Calculated properties

Compound; System; Theory; Remark; Result
transition state for F penetration into the Rh(110) surface; 1.6 × 10¹⁴ F atoms/cm², between the preferred subsurface site in the top 2.15 Å and the preferred site 2.15–4.3 Å deep; rev-vdW-DF2; -; "signed vertical distance of F above the clean slab's top atoms -3.51 angstrom; shortest F–Rh distance 2.01 angstrom; Bader charge on F -0.64 e"
transition state for F penetration into the Cu(111) surface; 5.9 F/nm² (3/cell), weakest-bound adatom, surface ↔ subsurface (≤ 2.15 Å deep), most stable site of each, rest on the surface; rev-vdW-DF2; the saddle leads to a state with another adatom moved; "signed vertical distance of F above the clean slab's top atoms -0.62 angstrom; shortest F–Cu distance 2.07 angstrom; F-to-nearest-F distance 2.46 angstrom; distance between F and its nearest F neighbour in the adsorbed layer 2.46 angstrom; Bader charge on F -0.74 e"